Simulation summary

formula, system, method, binding energy Eb of the copper 2p3/2 level with respect to the Fermi energy after calibration to one experimental line [eV], ΔEB(Cu 2p3/2) relative to the substrate line [eV], initial-state contribution to the substrate-referenced copper 2p3/2 binding-energy shift [eV], final-state term of ΔEB(Cu 2p3/2) relative to the substrate peak [eV]
clean Cu(111), "surface Cu atom (bonded to 9 Cu, and to Br of the adsorbate; level with the adsorbate-free surface's top heavy atom; one of 3 alike) beside adsorbed atomic Br, at a coverage of 1.14/nm²", r2SCAN ΔSCF on r2SCAN+rVV10 geometries, 932.60, -0.20, -0.31, 0.11